First-principles data

Crystal & Space group & Case & Method & Remark & Ionization potential [eV] & experiment \\
\hline
MgZnO2 & P3m1 & (11-20) surface, 6.5 Å film & PBE & - & 5.68 & - \\
BCT-zinc oxide & - & (100) slab, 11.2 Å film & LDA & - & 6.18 & ZnO (P63mc): ionisation energy 7.3 eV (n-type, photoelectric emission) \\
InS & - & Sb substituting for S in a sheet, 12.5% Sb & HSE06 & doubtful: the step to a band edge, which was taken from another method's bands, may not hold here & 6.26 & - \\
CsCl-type cesium iodide & Pm-3m & (110) slab, 15.9 Å film & PBE & - & 4.92 & CsI (Pm-3m): ionisation energy 6.45 eV (photoelectric threshold) \\
HfO2 (hafnium oxide) & P42/nmc & (100) slab, 8.9 Å film & r²SCAN & - & 5.29 & - \\
WMo2S6 & Cm & 2D sheet, 2 layers & PBE+D3(BJ) & doubtful & 5.31 & - \\
MgSiN2 (magnesium silicon nitride) & P3m1 & (11-20) slab, 9.3 Å film & PBEsol+D3 & - & 4.77 & - \\
CdI2-type hafnium diselenide & - & 2D sheet, 3 layers & PBE+D3(BJ) & - & 5.43 & - \\
KO3Br & R3m & (11-20) surface, 8.9 Å film & PBE+D4 & - & 6.48 & - \\
WMoSe4 & C2/m & 2D sheet, 2 layers & PBE+D3(BJ) & - & 5.00 & - \\
zinc-blende SiGe & - & (110) slab, 7.8 Å film, hydrogen-capped & PBE0@PBE & - & 5.24 & - \\
GaSb (gallium antimonide) & - & (110) slab, 12.8 Å film & SCAN & - & 4.56 & ionisation energy 4.76 eV (single crystal, (110) face, photoelectric threshold) \\
KSbS2 & C2/c & (001) slab, 5.8 Å film & LDA & - & 4.98 & - \\
HfZrN2Cl2 & - & neutral vacant hafnium site in a sheet, 24-atom cell & PBEsol & doubtful & 6.57 & - \\
WSTe & R3m & 2D sheet, 2 layers & PBE+D3(BJ) & doubtful & 3.21 & - \\
PbZnS2 & R3m & (11-20) surface, 7.8 Å film & r²SCAN & - & 5.32 & - \\